Calculated properties

When a sheet of VSnS4 [C2/m] (2 layers) is calculated with PBE+D3(BJ) (remark: doubtful: the cells may differ in a second way, such as a distortion that only some of them made, so their differences needn't come from the stated change), the cleavage energy E_cl is 0.40 J/m2.